Simulation summary

IrNiSi [P4$_2$/mmc] | r2SCAN | ρ$_{0λ}$ along c: 12.56 10⁻¹⁶ Ω m²
RuNi$_2$Ge$_3$ [P4/mmm] | SOGGA | mean atomic volume: 12.7 A^3/atom
Mn$_3$Mo [Immm] | r2SCAN (remark: doubtful) | mean atomic volume: 14.4 A^3/atom
L10 PtPd | SOGGA | E$_{form}$: -0.03 eV/atom